First-principles data

Compound  Case  Theory  Remark  Result
reaction Rh(EtCp)(chd)* → Rh(EtCp)* + chd* on Rh(100)  chd: 1,3-cyclohexadiene  harmonic transition-state theory on r²SCAN+rVV10//rev-vdW-DF2  the same calculation in rev-vdW-DF2 missed its lab check on barriers; the path may rise further; only an estimate, as no saddle converged  log10(k<sub>1</sub>/s⁻¹), forward step, T = 200 °C 10.7; log10(k<sub>1</sub>/s⁻¹), forward step, T = 300 °C 11.0; log10(k<sub>1</sub>/s⁻¹), forward step, T = 400 °C 11.2; 300 °C reverse rate constant per site at unit coverages, log10(k/s⁻¹) -13.6; log10 of the reaction probability per incident gas molecule at 300 °C 0.0
dissociation of adsorbed HCOOH to adsorbed CHOH and O on Ir(111) with 3.1 preadsorbed acetylacetonate ligands per nm²  1.61 nm² cell, acac: acetylacetonate  harmonic transition-state theory on rev-vdW-DF2  this method missed its lab check on clean surfaces' barriers; the layer rearranges into a lower form than its reference; the layer has a lower arrangement that the search missed; counts from the reactant's rearranged layer; the top may be too high, as its layer is in a higher form than the reactant's; the search may have missed a lower arrangement of the layer  log10(k<sub>1</sub>/s⁻¹), forward step, T = 200 °C -7.8; log10(k<sub>1</sub>/s⁻¹), forward step, T = 300 °C -4.6; log10(k<sub>1</sub>/s⁻¹), forward step, T = 400 °C -2.4; 300 °C reverse rate constant per site at unit coverages, log10(k/s⁻¹) 7.7